Computed values

WMo2CrN4 (space group P-6m2) / r2SCAN meta-GGA / atomic volume: 9.6 A^3/atom
Al<sub>4</sub>Cr (space group I4/m, No. 87) / DFT (PBEsol) / atomic volume: 14.3 A^3/atom
Pb<sub>6</sub>Se<sub>3</sub>STe<sub>2</sub> (space group C2, No. 5) / HSE06 hybrid DFT / atomic volume: 30.7 A^3/atom
Zn<sub>7</sub>S<sub>3</sub>Te<sub>3</sub>Se (space group Cm, No. 8) / Stillinger-Weber (force field) / atomic volume: 24.0 A^3/atom
MoPd4 (space group R-3m) / EAM (force field) / atomic volume: 15.3 A^3/atom
Ir<sub>2</sub>NiV<sub>3</sub> (space group C2/m, No. 12) / DFT (PBEsol) / atomic volume: 12.8 A^3/atom
Cu<sub>6</sub>Pt (space group R-3, No. 148) / HSE06 hybrid DFT / atomic volume: 12.5 A^3/atom
Ga<sub>8</sub>Te<sub>5</sub>Se<sub>2</sub>S (space group Pm, No. 6) / rev-vdW-DF2 / atomic volume: 28.4 A^3/atom
InAu<sub>5</sub> (space group R32, No. 155) / r2SCAN meta-GGA / atomic volume: 18.1 A^3/atom
NiAgCu4Al2 (space group R3m) / DFT (PBEsol) / atomic volume: 12.5 A^3/atom
Zr3TiFe4H4 (space group Fmm2) / SOGGA11 / atomic volume: 11.4 A^3/atom
Sr3Zn2Ga (space group P-3m1) / r2SCAN meta-GGA / atomic volume: 29.2 A^3/atom
Ta<sub>2</sub>Hf<sub>2</sub>Se<sub>2</sub>Te<sub>5</sub>S (space group Cm, No. 8) / r2SCAN+rVV10 (remark: doubtful: the cells may differ in a second way, such as a distortion that only some of them made, so their differences needn't come from the stated change) / atomic volume: 26.8 A^3/atom
PdRh<sub>2</sub>La<sub>2</sub> (space group P4/mbm, No. 127) / r2SCAN meta-GGA / atomic volume: 21.7 A^3/atom
AlAgS<sub>2</sub>O<sub>8</sub> (space group C2/m, No. 12) / DFT (PBEsol) / atomic volume: 12.4 A^3/atom
ZrScPSe (space group R3m, No. 160) / PET-OMat-S (machine-learned potential) / atomic volume: 19.8 A^3/atom
Ni<sub>4</sub>PtPd<sub>3</sub>Fe<sub>4</sub>Co<sub>4</sub> (space group C2/m, No. 12) / DFT (PBEsol) / atomic volume: 11.9 A^3/atom
Nb<sub>5</sub>Ta<sub>4</sub>Ti (space group P4/mmm, No. 123) / r2SCAN meta-GGA / atomic volume: 18.0 A^3/atom
In<sub>4</sub>Y<sub>2</sub>O<sub>9</sub> (space group Cm, No. 8) / DFT (PBEsol) / atomic volume: 12.7 A^3/atom
Al<sub>3</sub>CoRh<sub>2</sub> (space group P4/mmm, No. 123) / DFT (PBEsol) / atomic volume: 12.5 A^3/atom
BaCaO2 (space group Pnma) / r2SCAN+rVV10 / atomic volume: 17.4 A^3/atom
cubic double perovskite MoYBa<sub>2</sub>O<sub>6</sub> / DFT (PBEsol) / atomic volume: 14.5 A^3/atom
NiPt<sub>3</sub>Co<sub>3</sub> (space group R3m, No. 160) / r2SCAN meta-GGA / atomic volume: 13.1 A^3/atom
Fe4NiAl5 (space group P4/mmm) / r2SCAN meta-GGA (remark: doubtful: it relaxed to a cell whose proportions differ from the given one's by over 8%) / atomic volume: 12.3 A^3/atom